DFT results

crystal; symmetry; system; theory; remark; specific surface energy [J/m2]
MgAuZn2; I4/mmm; (100) surface, 10.1 Å film; mBEEF; doubtful: it includes the strain energy of another functional's geometry; 1.08
Zn3SeTe2; P63mc; (10-10) surface, 3.6 Å film; DFT (PBEsol); -; 0.26
α′-Ag3In; Pm-3m; (111) surface, 4.8 Å film; hybrid DFT (HSE06); doubtful: it includes the strain energy of another functional's geometry; 0.58
TiCu2; Cmcm; (010) surface, 4.5 Å film; HSEsol; doubtful: it includes the strain energy of another functional's geometry; 1.93
(110) tetragonal HfZr2NbN4 surface; #123; 9.0 Å thin film; PET-OMat-S (machine-learned potential); -; 1.08
Sc3RuPt2; P-3m1; (10-10) surface, 7.9 Å film; hybrid DFT (HSE06); doubtful: it includes the strain energy of another functional's geometry; 1.74
(10-10) α-uranium trioxide surface; #164; 19.5 Å thin film; DFT (r2SCAN); -; 0.73
InAlPAs; Pmn21; (100) surface, 4.1 Å film; DFT (PBEsol); -; 0.61
SrPdCuAsSb; P4/nmm; (100) surface, 6.8 Å film; PET-OMat-S (machine-learned potential); -; 0.58
Fe4Co; Fmmm; (010) surface, 7.9 Å film; r2SCAN+rVV10; -; 2.89
Au3Sb2; Ibam; (010) surface, 17.0 Å film; PET-OMAD-S (machine-learned potential); -; 0.45
(110) tetragonal Hf5Pd3 surface; #123; 6.9 Å thin film; MACE-MPA-0 (machine-learned potential); -; 1.60